DFT results

According to DD-RSH-CAM, Au_In in InSb-I (remark: this charge state isn't settled) has a distance from the Au atom to its nearest neighbour, Sb (charge 0) of 2.66 Å, a displacement of the Au atom from the lattice site (charge 0) of 0.01 Å, a distance from the Au atom to its nearest neighbour, Sb (charge -1) of 2.67 Å and a displacement of the Au atom from the lattice site (charge -1) of 0.01 Å.